| Formula | Symmetry | Theory | Remark | KTlCl4–KInCl4 mixing energy (I41/a endmembers as reference) [meV atom⁻¹] |
|---|---|---|---|---|
| K2TlInCl8 | No. 82 | HSE06 hybrid DFT | doubtful: it includes the strain energy of another functional's geometry | 0.098 |